Calculated properties

mBJ predicts that Cd2Mg2S3Se [Pmm2] has an electron effective mass m* of 0.28 m0.

r2SCAN predicts that orthorhombic RbMgAuS₂ [Cmme, #67] (remark: doubtful) has an electron effective mass m* of 0.44 m0.

r2SCAN gives trigonal CrCdGaF₆ [P312, #149] an electron effective mass m* of 1.58 m0.

r2SCAN predicts that monoclinic Rb₅AgC₂O₆F₂ [Pm, #6] has an electron effective mass m* of 0.75 m0.